crystal & symmetry & system & theory & electron effective mass m* [m_0] \\
\hline
Ca₂O₇Ta₂ & Fd-3m, no. 227 & uniaxial strain ε = -0.5% along [110] & DFT-r2SCAN & 0.70 \\